Q: What does r2SCAN+rVV10 give for La₆Sb₃As₂P (C2/m)?
A: The mean Bader basin volume (La) is 23.7 Å³, the mean Bader basin volume (Sb) is 43.3 Å³, the mean Bader basin volume (As) is 36.8 Å³ and the mean Bader basin volume (P) is 35.2 Å³.

Task: estimate the r²SCAN result for Ni₈As₂P (C2/m).
Answer: mean Bader basin volume (Ni) 10.5 Å³, mean Bader basin volume (As) 14.2 Å³ and mean Bader basin volume (P) 12.3 Å³

Q: What does r²SCAN give for ZrBe13 (Fm-3c)?
A: The mean Bader basin volume (Zr) is 14.6 Å³ and the mean Bader basin volume (Be) is 8.5 Å³.

Task: estimate the r²SCAN result for Zn₄CuPt (C2/m).
Answer: mean Bader basin volume (Pt) 19.8 Å³, mean Bader basin volume (Cu) 12.7 Å³ and mean Bader basin volume (Zn) 12.2 Å³

Q: What does r²SCAN give for MnCaSrS₃ (Pnma)?
A: The mean Bader basin volume (Sr) is 18.3 Å³, the mean Bader basin volume (Ca) is 14.1 Å³, the mean Bader basin volume (Mn) is 12.8 Å³ and the mean Bader basin volume (S) is 30.4 Å³.

Task: estimate the r²SCAN result for SrMg3Ga2 (C2/m).
Answer: mean Bader basin volume (Sr) 22.0 Å³, mean Bader basin volume (Mg) 9.7 Å³ and mean Bader basin volume (Ga) 46.8 Å³

Q: What does r²SCAN give for In₃PtPd₂Mg₃ (P6̄2m)?
A: The mean Bader basin volume (Mg) is 6.0 Å³, the mean Bader basin volume (Pd) is 24.3 Å³, the mean Bader basin volume (Pt) is 31.3 Å³ and the mean Bader basin volume (In) is 22.4 Å³.

Task: estimate the r2SCAN+rVV10 result for NpCuCsSe₃ (Cmcm).
Answer: mean Bader basin volume (Cs) 36.8 Å³, mean Bader basin volume (Cu) 14.7 Å³, mean Bader basin volume (Np) 19.9 Å³ and mean Bader basin volume (Se) 33.8 Å³

Q: What does r²SCAN give for IrRh₃Sr₂ (R3̄m)?
A: The mean Bader basin volume (Sr) is 16.3 Å³, the mean Bader basin volume (Rh) is 19.8 Å³ and the mean Bader basin volume (Ir) is 22.0 Å³.

Task: estimate the r2SCAN+rVV10 result for Bi₅Sr₈As (I4̄).
Answer: mean Bader basin volume (Sr) 21.8 Å³, mean Bader basin volume (Bi) 55.5 Å³ and mean Bader basin volume (As) 47.1 Å³

Task: estimate the r²SCAN result for Ta₂InS₆ (P3̄m1).
Answer: mean Bader basin volume (In) 16.4 Å³, mean Bader basin volume (Ta) 12.0 Å³ and mean Bader basin volume (S) 26.0 Å³

Task: estimate the r²SCAN result for La3ScIn2 (Ibam).
Answer: mean Bader basin volume (La) 29.4 Å³, mean Bader basin volume (Sc) 17.7 Å³ and mean Bader basin volume (In) 44.6 Å³

Task: estimate the r2SCAN+rVV10 result for Rb2SrUTe4 (P2/m).
Answer: mean Bader basin volume (Rb) 30.4 Å³, mean Bader basin volume (Sr) 20.5 Å³, mean Bader basin volume (U) 23.6 Å³ and mean Bader basin volume (Te) 53.0 Å³

Q: What does r²SCAN give for InAu₃La (Cmcm)?
A: The mean Bader basin volume (La) is 21.7 Å³, the mean Bader basin volume (Au) is 25.1 Å³ and the mean Bader basin volume (In) is 19.1 Å³.

Task: estimate the r²SCAN result for Hf₄C₂BiTe (P6̄m2).
Answer: mean Bader basin volume (Hf) 13.6 Å³, mean Bader basin volume (C) 15.2 Å³, mean Bader basin volume (Bi) 30.0 Å³ and mean Bader basin volume (Te) 27.7 Å³

Task: estimate the r²SCAN result for SnAg₃Ba (Imma).
Answer: mean Bader basin volume (Ba) 30.6 Å³, mean Bader basin volume (Ag) 24.8 Å³ and mean Bader basin volume (Sn) 31.8 Å³

Q: What does r2SCAN+rVV10 give for C₁₄H₂₀O₂S (P1)?
A: The mean Bader basin volume (C) is 10.2 Å³, the mean Bader basin volume (H) is 6.5 Å³, the mean Bader basin volume (O) is 16.9 Å³ and the mean Bader basin volume (S) is 17.3 Å³.

Q: What does r²SCAN give for AlIn₃Au₆ (P2₁/m)?
A: The mean Bader basin volume (Au) is 22.9 Å³, the mean Bader basin volume (In) is 18.7 Å³ and the mean Bader basin volume (Al) is 6.4 Å³.

Task: estimate the r²SCAN result for TbCl2F (C2/c).
Answer: mean Bader basin volume (Tb) 14.7 Å³, mean Bader basin volume (Cl) 26.7 Å³ and mean Bader basin volume (F) 14.7 Å³

Q: What does r²SCAN give for SnPtSi (R3̄m)?
A: The mean Bader basin volume (Pt) is 24.9 Å³, the mean Bader basin volume (Sn) is 23.7 Å³ and the mean Bader basin volume (Si) is 10.8 Å³.

Q: What does r2SCAN+rVV10 give for PdIrLa₄Te₂ (P2/m)?
A: The mean Bader basin volume (La) is 23.4 Å³, the mean Bader basin volume (Ir) is 34.1 Å³, the mean Bader basin volume (Pd) is 32.6 Å³ and the mean Bader basin volume (Te) is 41.7 Å³.

Q: What does r²SCAN give for Zn₄PtPd (C2/m)?
A: The mean Bader basin volume (Pd) is 17.0 Å³, the mean Bader basin volume (Pt) is 19.7 Å³ and the mean Bader basin volume (Zn) is 11.9 Å³.

Q: What does r²SCAN give for Mg2ZrPt3 (P4/mmm)?
A: The mean Bader basin volume (Mg) is 5.1 Å³, the mean Bader basin volume (Zr) is 13.0 Å³ and the mean Bader basin volume (Pt) is 25.0 Å³.

Q: What does r2SCAN+rVV10 give for SbSe (P3̄m1)?
A: The mean Bader basin volume (Sb) is 26.0 Å³ and the mean Bader basin volume (Se) is 30.1 Å³.